{"compound": "tetragonal (P42/nmc) HfO2 with Gd on 6.25% of the cation sites and F on 3.12% of the anion sites", "system": "stress-free, one quasi-random Hf30Gd2O62F2 cell", "method": "r²SCAN+rVV10", "mean Bader charge of Gd [e]": 2.23}